ordered Zr0.5Ti0.5SiN2O (P1)
functional: PBE
hole eff. mass (directional harmonic avg.): 1.875 m_e

(11-20) ordered In0.75Ga0.25P surface (R3m), 10.2 Å film
functional: PBEsol
E_vac − E_CBM: 4.2 eV

(100) AgLi2F6 surface (P42/mnm), 4.7 Å film
functional: PBE
electron work function: 8.4 eV

Hf3SeS5 (P31m), sheet, 1 layer
functional: PBE
IP: 6.4 eV

Al2NiCo (P4/mmm)
functional: PBE
net spin moment: 0.1 μ_B/atom

ordered WS0.5Se1.5 (P3m1)
functional: optB86b-vdW
theoretical widest band gap in the vicinity of the Fermi level: 0.925 eV
theoretical E_gap (HOMO-LUMO): 0.925 eV

FeSiAs (F-43m), neutral As-on-Si antisite, 24-atom cell, from the pure elements
functional: PBE
E_f: 0.2 eV

Cs2PbSnCl6 (P4/mmm)
functional: PET-OMAD-S (machine-learned potential)
shear modulus (VRH average): 10.01 GPa
VRH Young's modulus: 26.40 GPa
elastic stiffness coefficient c11: 37.25 GPa
elastic stiffness coefficient c12: 27.94 GPa
elastic stiffness coefficient c13: 7.54 GPa
elastic stiffness coefficient c33: 57.92 GPa

AlInMgO4 (R3m)
functional: PBEsol
static k value: 9

Mg2CdHg3Te6 (C2)
functional: r2SCAN
formation energy: -0.5 eV per atom

monoclinic HfO2 (P21/c), neutral O vacancy (3-fold site), 24-atom cell
functional: r2SCAN
theoretical widest band gap in the vicinity of the Fermi level: 2.969 eV
theoretical E_gap (HOMO-LUMO): 1.339 eV
measured: undoped HfO2 (monoclinic, P21/c): band gap 5.8 eV

TaCs2Cl6 (Fm-3m)
functional: PBE
remark: doubtful: the average over energy may be far from the value at the Fermi level itself, and can even change the other way
near-Fermi-level density of states (DOS, window half-width ≈ 0.4 eV): 0.563 states/eV per atom

GaAlO3, (0001) film, about 9 Å thick, with Bi for the outermost Ga
functional: HSE06@PBE
theoretical lowest direct bandgap: 4.757 eV

GeSiCSn (Pmn21), neutral vacant Sn site, 32-atom cell
functional: PBEsol
remark: doubtful
total magnetic moment per cell: 0.204 μB
maximum site-projected spin moment: 0.019 μB

ScCu3In2O6 (C2/m)
functional: PBEsol
a-axis length: 5.680 Å
cell length b: 9.840 Å
c lattice constant: 6.022 Å

Pb4S3Se (R-3m), neutral Se-on-S antisite (site 1 of 2), 32-atom cell, from the pure elements
functional: r2SCAN
remark: doubtful: it includes the strain energy of another functional's geometry
E_f: 0.1 eV

CdZnO2 (R3m), (11-20) surface, 8.4 Å film
functional: PBEsol
average nearest-neighbor distance: 1.968 Å
film thickness t from the outermost nuclear positions: 7.121 Å
minimum nearest-neighbour distance: 1.853 Å

(010) monoclinic digallium trisulfide surface, 9.8 Å film
functional: HSE06@PBE
theoretical lowest direct bandgap: 2.830 eV
measured: bulk Ga2S3 (Cc): band gap 3.2 eV

Zr6CN5 (P-3m1)
functional: AM05
formation energy: -1.7 eV per atom

HfWO5 (Pm)
functional: PET-MAD-S 1.6 (machine-learned potential)
maximum zone-centre phonon frequency ω_max of the modelled cell: 980.9 cm^-1

(110) zinc blende tin monocarbide surface, 9.0 Å film, hydrogen-capped
functional: HSE06@PBE
theoretical band gap Eg: 2.5 eV

(101) ThCr2Si2-type Co2BaAs2 surface, 3.8 Å film
functional: LDA
near-Fermi-level density of states (DOS, window half-width ≈ 0.2 eV): 1.022 states/eV per atom
spin polarization ratio near the Fermi energy: -59.32 %
maximum site-projected spin moment: 0.793 μB

MgZn3S3Se (R3m), (11-20) surface, 9.9 Å film
functional: PBE
E_surf: 0.4 J/m^2

ordered Zr0.5Ti0.5GeSi (C2)
functional: MACE-MPA-0 (machine-learned potential)
volume per atom: 16 A^3/atom